DFT results

Al4NiCo2Ir (Pmmm, #47) by DFT-PBEsol -> longest center-to-vertex distance in the Co coordination polyhedron 2.485 Å
cobalt monoboride (CoB) (Pnma, #62) by DFT-PBEsol -> longest center-to-vertex distance in the Co coordination polyhedron 2.123 Å
Co2Al13Cd (Amm2), -0.5% biaxial strain in the (001) plane by DFT-PBE -> longest center-to-vertex distance in the Co coordination polyhedron 2.773 Å, lattice strain perpendicular to the (001) planes 0.693 %
CoRuMoNb (Pmmm, #47) by DFT-PBEsol -> longest center-to-vertex distance in the Co coordination polyhedron 2.749 Å
MnCoNi2 (Pmmm), -3% uniaxial strain along [001] by DFT-PBE -> longest center-to-vertex distance in the Co coordination polyhedron 2.504 Å, average transverse strain 0.704 %
Ru3Co2Cu (Pm), -3% uniaxial strain along [010] by DFT-PBE -> longest center-to-vertex distance in the Co coordination polyhedron 2.738 Å, average transverse strain 0.921 %
Co7PtGe7Si (Cm, #8), -2% biaxial strain in the (010) plane by DFT-PBEsol -> longest center-to-vertex distance in the Co coordination polyhedron 3.020 Å, lattice strain perpendicular to the (010) planes 3.418 %
IrCoCu2Al4 (Cmm2), +0.75% uniaxial strain along [010] by DFT-PBE -> longest center-to-vertex distance in the Co coordination polyhedron 3.115 Å, average transverse strain -0.166 %
Al4CuNi2Co (Pmmm, #47), +1.5% uniaxial strain along [001] by DFT-PBEsol -> longest center-to-vertex distance in the Co coordination polyhedron 2.476 Å
Co5PtFeMn (Pmmm, #47), -3.6% uniaxial strain along [001] by DFT-PBEsol -> longest center-to-vertex distance in the Co coordination polyhedron 2.640 Å, average transverse strain 0.720 %
Ni2CoFe (Pmma, #51), -0.8% biaxial strain in the (001) plane by DFT-PBEsol -> longest center-to-vertex distance in the Co coordination polyhedron 2.482 Å, lattice strain perpendicular to the (001) planes 0.574 %
FeCoB2 (P21/m), -2% biaxial strain in the (100) plane by DFT-PBEsol -> longest center-to-vertex distance in the Co coordination polyhedron 2.149 Å, lattice strain perpendicular to the (100) planes 1.957 %
Co2NiPt2CuAl6 (Pmm2), +1.6% uniaxial strain along [001] by DFT-PBEsol -> longest center-to-vertex distance in the Co coordination polyhedron 2.548 Å, average transverse strain -0.498 %